[optPBE-vdW] La2Lu4IrTe2 (space group Amm2) (remark: doubtful: the cell and its end members may not have kept one structure): mixing energy relative to La6IrTe2 and Lu6IrTe2 in the P-62m structure = 110.0 meV atom⁻¹